Calculated properties

- tetragonal MgCrIn5 in P4/mmm: r²SCAN nearest-neighbour bond length d(Cr–In) 2.87 angstrom, NN In–In separation 3.11 angstrom, nearest-neighbour bond length d(Mg–In) 3.15 angstrom
- AlHCl4 in C2/c: r2SCAN+rVV10 nearest-neighbour bond length d(H–Cl) 1.56 angstrom, nearest-neighbour bond length d(Al–Cl) 2.30 angstrom
- rhombohedral SrZn(CO3)2 in R-3: r²SCAN nearest-neighbour bond length d(C–O) 1.29 angstrom, nearest-neighbour bond length d(Zn–O) 2.09 angstrom, nearest-neighbour bond length d(Sr–O) 2.53 angstrom
- trigonal CuAsTeO6 in P-31c: r²SCAN nearest-neighbour bond length d(As–O) 1.86 angstrom, nearest-neighbour bond length d(Te–O) 1.96 angstrom, nearest-neighbour bond length d(Cu–O) 2.24 angstrom
- MgNiMn3O8 in R-3m: r2SCAN+U nearest-neighbour bond length d(Mn–O) 1.90 angstrom, nearest-neighbour bond length d(Mg–O) 2.06 angstrom, nearest-neighbour bond length d(Ni–O) 2.08 angstrom
- monoclinic AgPuBr5 in C2/c: r2SCAN+rVV10 nearest-neighbour bond length d(Ag–Br) 2.61 angstrom, nearest-neighbour bond length d(Pu–Br) 2.70 angstrom
- Tb3Ga5O12 in Ia-3d: r²SCAN nearest-neighbour bond length d(Ga–O) 1.85 angstrom, nearest-neighbour bond length d(Tb–O) 2.35 angstrom
- Y5NS4 in I4/mmm: r²SCAN nearest-neighbour bond length d(Y–N) 2.32 angstrom, nearest-neighbour bond length d(Y–S) 2.70 angstrom
- tetragonal Ho5Au2Sb in I4/mcm: r²SCAN nearest-neighbour bond length d(Ho–Au) 2.97 angstrom, nearest-neighbour bond length d(Ho–Sb) 3.22 angstrom
- TlIO4 in I41/a: r²SCAN nearest-neighbour bond length d(I–O) 1.78 angstrom, nearest-neighbour bond length d(Tl–O) 2.85 angstrom
- Cs2Rb2P2O7 in C2/m: r²SCAN nearest-neighbour bond length d(P–O) 1.52 angstrom, nearest-neighbour bond length d(Rb–O) 2.81 angstrom, nearest-neighbour bond length d(Cs–O) 3.09 angstrom
- orthorhombic Ag2Ni3(HPO4)(PO4)2 in Ima2: r2SCAN+U nearest-neighbour bond length d(H–O) 1.01 angstrom, nearest-neighbour bond length d(P–O) 1.50 angstrom, nearest-neighbour bond length d(Ni–O) 2.01 angstrom, nearest-neighbour bond length d(Ag–O) 2.38 angstrom
- hexagonal Y9Mg4Ru in P63/mmc: r²SCAN nearest-neighbour bond length d(Y–Ru) 2.79 angstrom, NN Mg–Mg separation 3.04 angstrom, nearest-neighbour bond length d(Y–Mg) 3.30 angstrom
- tetragonal BaSrCa2Ni in P4/mmm: r²SCAN nearest-neighbour bond length d(Ca–Ni) 2.89 angstrom, nearest-neighbour bond length d(Ba–Ni) 3.01 angstrom, nearest-neighbour bond length d(Ba–Sr) 4.08 angstrom
- monoclinic CsK2Mn3(P2O7)2Cl in P2/c: r2SCAN+U nearest-neighbour bond length d(P–O) 1.50 angstrom, nearest-neighbour bond length d(Mn–O) 2.06 angstrom, nearest-neighbour bond length d(Mn–Cl) 2.68 angstrom, nearest-neighbour bond length d(K–O) 2.70 angstrom, nearest-neighbour bond length d(Cs–O) 3.20 angstrom
- orthorhombic Sc3Co4Al in Pmmm: r²SCAN nearest-neighbour bond length d(Co–Al) 2.56 angstrom, nearest-neighbour bond length d(Sc–Co) 2.60 angstrom
- hexagonal CaHg2 in P6/mmm: r²SCAN NN Hg–Hg separation 2.85 angstrom, nearest-neighbour bond length d(Ca–Hg) 3.37 angstrom
- orthorhombic CuInHfSe2S in Cmcm: r²SCAN nearest-neighbour bond length d(Cu–S) 2.32 angstrom, nearest-neighbour bond length d(Cu–Se) 2.41 angstrom, nearest-neighbour bond length d(Hf–S) 2.59 angstrom, nearest-neighbour bond length d(In–S) 3.14 angstrom
- tetragonal ScMn4P2 in P42/mnm: r²SCAN nearest-neighbour bond length d(Mn–P) 2.33 angstrom, nearest-neighbour bond length d(Sc–P) 2.79 angstrom
- tetragonal Hf5Co4Pt in P4/mmm: r²SCAN nearest-neighbour bond length d(Hf–Co) 2.75 angstrom, nearest-neighbour bond length d(Hf–Pt) 2.85 angstrom
- monoclinic Ca3P in P21/m: r2SCAN+rVV10 nearest-neighbour bond length d(Ca–P) 2.87 angstrom
- Ca2NpF8 in I4/mmm: r2SCAN+U nearest-neighbour bond length d(Np–F) 2.27 angstrom, nearest-neighbour bond length d(Ca–F) 2.36 angstrom
- hexagonal SrCaSn in P63/mmc: r²SCAN nearest-neighbour bond length d(Ca–Sn) 3.15 angstrom, nearest-neighbour bond length d(Sr–Ca) 3.70 angstrom
- monoclinic UGeSe4 in P2/m: r2SCAN+rVV10 nearest-neighbour bond length d(U–Se) 2.62 angstrom, nearest-neighbour bond length d(Ge–Se) 2.76 angstrom
- Li2CaMg10 in Fmmm: r²SCAN NN Li–Li separation 2.89 angstrom, NN Mg–Mg separation 2.89 angstrom, nearest-neighbour bond length d(Li–Mg) 2.94 angstrom, nearest-neighbour bond length d(Ca–Mg) 3.64 angstrom
- tetragonal Ba2Cu4GeSb3 in P-4m2: r²SCAN nearest-neighbour bond length d(Cu–Ge) 2.64 angstrom, nearest-neighbour bond length d(Cu–Sb) 2.64 angstrom, nearest-neighbour bond length d(Ba–Sb) 3.49 angstrom
- hexagonal La2Mg6In3 in P-62m: r²SCAN nearest-neighbour bond length d(Mg–In) 2.83 angstrom, nearest-neighbour bond length d(La–In) 3.52 angstrom
- RbKMnS3 in P-1: r2SCAN+rVV10 nearest-neighbour bond length d(Mn–S) 2.12 angstrom, nearest-neighbour bond length d(K–S) 3.13 angstrom, nearest-neighbour bond length d(Rb–S) 3.37 angstrom
- trigonal PdAu2Zn7 in P3m1: r²SCAN nearest-neighbour bond length d(Pd–Zn) 2.48 angstrom, NN Zn–Zn separation 2.48 angstrom, nearest-neighbour bond length d(Au–Zn) 2.54 angstrom
- monoclinic MnCr2Te6 in C2/m: r2SCAN+rVV10 nearest-neighbour bond length d(Cr–Te) 2.69 angstrom, nearest-neighbour bond length d(Mn–Te) 2.69 angstrom
- monoclinic GaHTe in Cm: r2SCAN+rVV10 NN H–H separation 0.75 angstrom, NN Ga–Ga separation 2.42 angstrom, nearest-neighbour bond length d(Ga–Te) 2.67 angstrom
- monoclinic Na3Tm2ScS6 in C2/m: r²SCAN nearest-neighbour bond length d(Sc–S) 2.62 angstrom, nearest-neighbour bond length d(Tm–S) 2.69 angstrom, nearest-neighbour bond length d(Na–S) 2.86 angstrom